{"compound": "tetragonal LaZn2Al2", "space_group": "I4/mmm", "method": "r²SCAN", "remark": "without LO-TO splitting", "highest optical phonon frequency at Γ [cm-1]": 266}
{"compound": "orthorhombic Zr2Ta2SiGe", "space_group": "Imma", "system": "+1% biaxial strain in the (001) plane", "method": "PBEsol", "remark": "without LO-TO splitting", "highest optical phonon frequency at Γ [cm-1]": 346}
{"compound": "orthorhombic ZnHg3S4", "space_group": "Amm2", "method": "PET-MAD-S 1.6 (machine-learned potential)", "remark": "without LO-TO splitting", "highest optical phonon frequency at Γ [cm-1]": 299}
{"compound": "rhombohedral Tl2FBr", "space_group": "R-3m", "method": "PBEsol", "remark": "without LO-TO splitting", "highest optical phonon frequency at Γ [cm-1]": 147}
{"compound": "tetragonal Cu2ZnGeTe4", "space_group": "I-42m", "system": "-4.5% uniaxial strain along [110], other dimensions held", "method": "PBEsol", "remark": "without LO-TO splitting", "highest optical phonon frequency at Γ [cm-1]": 235}
{"compound": "tetragonal CsF2", "space_group": "I4/mmm", "system": "+1.8% shear strain between [110] and [001]", "method": "PET-OMAD-S (machine-learned potential)", "remark": "doubtful: the differences between the cells may be largely numerical noise or rounding; without LO-TO splitting", "highest optical phonon frequency at Γ [cm-1]": 369}
{"compound": "Ge6SiC", "space_group": "P3m1", "system": "+0.75% biaxial strain in the (0001) plane", "method": "r²SCAN", "remark": "without LO-TO splitting", "highest optical phonon frequency at Γ [cm-1]": 644}
{"compound": "Pb2AlTaO6", "space_group": "Fm-3m", "system": "at 1.5 GPa", "method": "PBEsol", "remark": "without LO-TO splitting", "highest optical phonon frequency at Γ [cm-1]": 835}
{"compound": "rhombohedral Sn2SiGe2", "space_group": "R3m", "system": "at 4 GPa", "method": "PET-OMat-S (machine-learned potential)", "remark": "without LO-TO splitting", "highest optical phonon frequency at Γ [cm-1]": 378}
{"compound": "RhSn2", "space_group": "I4/mcm", "system": "+2% biaxial strain in the (110) plane", "method": "PBEsol", "remark": "without LO-TO splitting", "highest optical phonon frequency at Γ [cm-1]": 215}
{"compound": "In3GaAl2N6", "space_group": "P3m1", "method": "HSE06", "remark": "without LO-TO splitting", "highest optical phonon frequency at Γ [cm-1]": 814}
{"compound": "SrMgCu2Zn2", "space_group": "P-3m1", "method": "PBEsol", "remark": "without LO-TO splitting", "highest optical phonon frequency at Γ [cm-1]": 256}
{"compound": "tetragonal Nb5In", "space_group": "P4/mmm", "system": "+3.6% biaxial strain in the (001) plane, other dimensions held", "method": "HSE06", "remark": "without LO-TO splitting", "highest optical phonon frequency at Γ [cm-1]": 209}
{"compound": "rhombohedral RbK2LaBr6", "space_group": "R3", "method": "N12", "remark": "without LO-TO splitting", "highest optical phonon frequency at Γ [cm-1]": 156}
{"compound": "monoclinic cadmium metavanadate", "space_group": "C2/m", "system": "on the lattice of ZnV2O6", "method": "PBEsol", "remark": "without LO-TO splitting", "highest optical phonon frequency at Γ [cm-1]": 982}
{"compound": "trigonal MgLaPt2P2", "space_group": "P-3m1", "method": "HSEsol", "remark": "without LO-TO splitting", "highest optical phonon frequency at Γ [cm-1]": 332}
{"compound": "monoclinic Cd2Zr3O8", "space_group": "C2/m", "method": "r²SCAN", "remark": "without LO-TO splitting", "highest optical phonon frequency at Γ [cm-1]": 658}
{"compound": "Ruddlesden-Popper Ba2ZrO4", "space_group": "I4/mmm", "system": "-4.5% biaxial strain in the (001) plane", "method": "PBEsol", "remark": "without LO-TO splitting", "highest optical phonon frequency at Γ [cm-1]": 685}
{"compound": "tetragonal Sc4HfTiIn6", "space_group": "I4/mmm", "system": "+0.75% biaxial strain in the (001) plane", "method": "PET-OMat-S (machine-learned potential)", "remark": "without LO-TO splitting", "highest optical phonon frequency at Γ [cm-1]": 231}
{"compound": "Be2Zn3CdSe2Te4", "space_group": "C2", "system": "+2% uniaxial strain along [100], other dimensions held", "method": "r²SCAN", "remark": "without LO-TO splitting", "highest optical phonon frequency at Γ [cm-1]": 448}
{"compound": "W3Pd", "space_group": "Pm-3n", "method": "PET-OMat-S (machine-learned potential)", "remark": "without LO-TO splitting", "highest optical phonon frequency at Γ [cm-1]": 232}
{"compound": "orthorhombic SrMg2Ti2O7", "space_group": "Imm2", "method": "PBEsol", "remark": "without LO-TO splitting", "highest optical phonon frequency at Γ [cm-1]": 774}
{"compound": "tetragonal CdBiO2I", "space_group": "I4mm", "method": "SOGGA11", "remark": "without LO-TO splitting", "highest optical phonon frequency at Γ [cm-1]": 440}
{"compound": "tetragonal Ba2Sc2O5", "space_group": "P4/mmm", "method": "PBEsol", "remark": "without LO-TO splitting", "highest optical phonon frequency at Γ [cm-1]": 739}